First-principles data

Q: What does r2SCAN give for Ti12O23 (C2/m)?
A: The mass density is 3.95 g/cm3, the ΔE vs. competing phases is 9 meV/atom, the cohesive energy per atom is 6.77 eV/atom and the density of states at the Fermi energy is 0.15 per eV per atom.

Q: What does r2SCAN+rVV10 give for ScSbO4 (P-421m)?
A: The average electron effective mass is 0.46 m0.

Q: What does HSE06 give for NbRe5N3 (P63mc)?
A: The theoretical bandgap energy is 0.00 eV.

Task: estimate the r2SCAN result for TlLuF6 (R-3).
Answer: mass density 5.99 g/cm3, ΔE vs. competing phases 67 meV/atom and cohesive energy per atom 4.59 eV/atom

Task: estimate the r2SCAN result for KBa3Si5B7O24 (P3).
Answer: ΔEf -2.90 eV/atom

Task: estimate the r2SCAN result for CsGdOs4Si2As2 (P4/mmm).
Answer: rigidity modulus 47 GPa and Young's modulus (Y) 116 GPa

Task: estimate the r2SCAN result for BaSr4Zn2TiN6 (P4/nmm).
Answer: rigidity modulus 38 GPa and Young's modulus (Y) 98 GPa

Task: estimate the r2SCAN result for KNaBa2B12Se2 (I-4m2).
Answer: mass density 3.80 g/cm3 and cohesive energy per atom 5.36 eV/atom

Q: What does G0W0 with spin-orbit coupling give for La3SbTe3 (P213)?
A: The theoretical bandgap energy is 1.15 eV.

Task: estimate the r2SCAN result for CaNiAs(101) (Pnma) (remark: on (101), N next to Ca, H to Ca and Ni).
Answer: r2SCAN E_act for NH3_ads dissociation 0.68 eV and transition-state (TS) energy for NH3 splitting at the r2SCAN level -0.09 eV

Task: estimate the RPBE result for NiIn3(02-21) (P-3m1) (nonmagnetic calculation).
Answer: γ_surf 0.51 J/m2

Q: What does r2SCAN+rVV10 give for the (0001) surface of BaMg3GeBiF (P-3m1)?
A: The ionization potential is 2.05 eV.

Q: What does r2SCAN+U give for SrRuO3(O2) (P-1)?
A: The bulk elastic modulus is 57 GPa.

Q: What does HSE06 give for CdBe2S3 (Cmc21)?
A: The theoretical minimum direct band gap is 4.25 eV.

Q: What does r2SCAN+rVV10 give for LaGd3 (P63/mmc)?
A: The largest atomic magnetic moment is 7.61 μB, the spontaneous magnetization is 2.07 T, the magnitude of the spin polarization at the Fermi level is 21 % and the magnetic energy difference ΔE = E_other − EFM (lowest-energy other order) is 9 meV per magnetic atom.

Q: What does r2SCAN give for W3NiB3 (Cmcm)?
A: The mass density is 14.85 g/cm3, the ΔE vs. competing phases is -8 meV/atom, the cohesive energy per atom is 7.17 eV/atom and the density of states at the Fermi energy is 0.28 per eV per atom.